Calculated properties

When V_Br⁰ (next to 4 Na) in Br5Na3Rb2 (No. 12) (30-atom supercell) is calculated with DD-RSH-CAM (remark: doubtful: a hybrid seldom loses a moment, so this one has probably kept a false state from its start), the calculated largest spacing between adjacent energy levels near the Fermi level is 5.231 eV, the calculated occupied-unoccupied gap is 0.000 eV, the total spin moment ms of the cell is 0.000 μB and the maximum local spin moment is 0.000 μB.
We ran DFT-HSE06 on Ca2Ga2Mg2Sr (No. 166) and found that its electronic DOS in a window of about ±0.2 eV centered on the Fermi energy is 0.259 states/eV per atom.
We ran MACE-MPA-0+D3(BJ) (machine-learned potential) on ZrTeS4 (P2/m) (remark: without LO-TO splitting) and found that its highest phonon wavenumber at q = 0 (without LO–TO splitting) is 306 cm^-1.
We ran DFT-HSE06 on CuS7SiY3 (No. 173) and found that its formation energy per atom is -1.74 eV/atom.
We ran GW (G₀W₀@r2SCAN) on KSe4SiY (No. 4) and found that its calculated band-gap energy is 3.79 eV.
When CaSnGe3O9 (C2) is calculated with DFT-PBEsol, the electron effective mass m* is 0.34 m_0.
We ran DFT (LDA) on NaCl-type neptunium monoselenide and found that its magnetic moment per atom is 2.05 μB per atom.
Experimentally, undoped CuGaSe2 (chalcopyrite, I-42d) has a band gap of 1.68 eV. When Nb_Ga in chalcopyrite copper gallium selenide (No. 122) (site fraction 1/10) is calculated with DFT-HSE06, the calculated largest spacing between adjacent energy levels near the Fermi level is 1.124 eV, the calculated occupied-unoccupied gap is 1.124 eV, the total spin moment ms of the cell is 2 μB and the maximum local spin moment is 1.435 μB.
We ran DFT-HSE06 on a (11-20) slab of nickel trifluoride (roughly 10 Å in thickness, outermost F sites occupied by H) and found that its maximum local spin moment is 1.078 μB.
We ran DFT-PBEsol on CoTa5 (No. 65) and found that its volume is 16.4 Å3/atom.
When TaRhCu3Ni (R3m) is calculated with MACE-MPA-0 (machine-learned potential), the polycrystalline shear wave velocity is 2.730 km/s and the elastic-constant Debye temperature TD is 389.8 K.
We ran DFT-r2SCAN on AuCu4Ga3Y2 (No. 115) and found that its lattice parameter along the a axis is 4.100 angstrom and its c is 10.22 angstrom.
When H_O (site 1 of 6) in O12Y4Zr3 (No. 2) (site fraction 1/24) is calculated with DFT-HSE06, the calculated largest spacing between adjacent energy levels near the Fermi level is 4.076 eV, the calculated occupied-unoccupied gap is 1.428 eV, the total spin moment ms of the cell is 1 μB and the maximum local spin moment is 0.207 μB.
We ran DFT-PBEsol on the (100) surface of Nb2Si (I4/mcm) (9.2 Å film) and found that its calculated band-gap energy is 0.00 eV.
When V_Sc⁰ (site 1 of 2) in InN8Sc5Y2 (No. 123) (32-atom supercell) is calculated with optB86b-vdW (remark: doubtful: the moment doesn't fit the electron count, so bands are partly filled on this k-mesh), the total spin moment ms of the cell is 0.766 μB and the maximum local spin moment is 0.082 μB.
We ran DFT-r2SCAN on a (11-20) slab of potassium hexafluoroiridate(V) (about 8 Å thick, orientation given in the ordered crystal's axes, with chlorine in place of the outermost fluorine) and found that its calculated band-gap energy is 0.24 eV.